{"compound": "FeVO4", "space_group": "P-1", "method": "r²SCAN+U, with HSE06's ε∞", "static dielectric constant ε0": 32.8}
{"compound": "Au2 Br6 Lu1 Tl1", "space_group": "P1, No. 1", "method": "HSEsol", "static dielectric constant ε0": 8.0}
{"compound": "tungsten trioxide", "space_group": "Pbcn, No. 60", "method": "r²SCAN+U", "static dielectric constant ε0": 81.6, "measured": "WO3 (P21/c): static permittivity = 300"}
{"compound": "Nb1 O6 Ti1 V1", "space_group": "Pc, No. 7", "method": "r²SCAN, with HSE06's ε∞", "static dielectric constant ε0": 56.8}
{"compound": "C3 Cs1 F15 Hf6 N6 O2", "space_group": "Cm, No. 8", "method": "r²SCANh", "static dielectric constant ε0": 9.4}
{"compound": "ScTaO4", "space_group": "P21/c", "method": "r2SCAN", "static dielectric constant ε0": 64.5}
{"compound": "zinc sulfide", "space_group": "Pa3̄, No. 205", "method": "HSE06", "static dielectric constant ε0": 11.4, "measured": "ZnS (phase not stated): static permittivity = 8.4"}
{"compound": "Ir1 K1 O6 Sr1 W1", "space_group": "F4̄3m, No. 216", "method": "r²SCAN+U", "static dielectric constant ε0": 20.4}